First-principles data

| Compound | Symmetry | System | Method | Volume per atom [A^3/atom] |
|---|---|---|---|---|
| SrHfO3 | No. 186 | at p = 15 GPa | SevenNet-0 (machine-learned potential) | 13.9 |